Computed values

mikasaite (Fe2(SO4)3); r2SCAN+U; enthalpy of formation: -1.6 eV atom⁻¹; vs measured: formation enthalpy -2583 kJ/mol, or -1.5748 eV/atom (298.15 K)
Mg2FeTa2O8 [C2/c, No. 15]; r2SCAN+U; cell volume per atom: 11 Å³/atom
La3CoZn [C2/m, No. 12]; r2SCAN meta-GGA; phonon-limited resistivity at room temperature along the most conductive direction (r2SCAN, with any spin-orbit correction): 153.58 uOhm cm
B20 TcSi; r2SCAN meta-GGA; electrical resistivity of a square nanowire 8 nm wide at room temperature (r2SCAN, with any SOC correction): 86.3 uOhm cm; electron mean free time in the Drude model at room temperature: 7.14 fs; phonon-limited resistivity at 77 K from the Ziman formula (r2SCAN, including any spin-orbit correction): 8.50 uOhm cm; plasma energy ħω_p (r2SCAN): 3.19 eV; d ln ρe-ph/dT at room temperature (r2SCAN, SOC-corrected where applicable): 0.380 % per K; ρ_max/ρ_min over directions (r2SCAN, SOC-corrected where applicable): 1.00
Dy2PdGa3 [Cm, No. 8]; r2SCAN meta-GGA (remark: 4f moments left out); magnetization M: 0.0 μB/atom
Nd3In4Ge [I4/mcm, No. 140]; r2SCAN meta-GGA (remark: 4f moments left out); magnetization M: 0.0 μB/atom
perovskite Mn2CrSbO6; r2SCAN meta-GGA; magnetization M: 0.0 μB/atom
YV3O9 [P21/m, No. 11], (101) slab; r2SCAN meta-GGA; surface energy: 0.4 J/m2